Computed values

DFT-PBEsol predicts that Ir₄MgZnAl₂ in No. 139 has a compression modulus of 225 GPa.
PET-OMat-S (machine-learned potential) predicts that La₆CuSe₅ in No. 12 has a compression modulus of 61 GPa.
DFT-PBEsol predicts that HfRh₃Ge₂ in No. 194 has a compression modulus of 212 GPa.
PET-OMat-S (machine-learned potential) gives LiTaCoAl in F-43m a compression modulus of 151 GPa.
SevenNet-l3i5 (machine-learned potential) gives Hf₄Zr₈Ag₃Au in No. 139 a compression modulus of 101 GPa.
PET-MAD-S 1.6 (machine-learned potential) gives AuIn₂ in No. 140 a compression modulus of 56 GPa.
MEAM (force field) gives CrMnNi4 in Amm2 a compression modulus of 178 GPa.
rVV10 predicts that AgGeSeS₂ in No. 12 has a compression modulus of 30 GPa.